{"formula": "MnZn3P2O9", "sg": "C2/m", "xc": "PBE+U", "magnetic moment [Bohr magnetons per atom]": 0.00}
{"formula": "MnPdTi2O6", "sg": "R3", "case": "on the lattice of MnNiTi2O6", "xc": "GGA-PBEsol", "magnetic moment [Bohr magnetons per atom]": 0.30}